Calculated properties

r²SCAN ΔSCF on r²SCAN+rVV10 geometries run on Ru(0001), with a quarter layer of O in hcp hollows (2×2), surface Ru atom (bonded to 9 Ru, and to N of the adsorbate; 1.2 Å below the adsorbate-free surface's top heavy atom) beside intact adsorbed tBuNH2, coverage 0.99 per nm² (remark: its lab check passed, but had no case like this) finished: BE(Ru 3d5/2) relative to the Fermi edge with single-line experimental calibration = 279.68 eV, Ru 3d5/2 core-level shift with respect to the substrate line = -0.31 eV, Ru 3d5/2 XPS shift due to initial-state effects, measured from the substrate's own peak = -0.28 eV, final-state contribution to the Ru 3d5/2 core-level shift relative to the substrate peak = -0.03 eV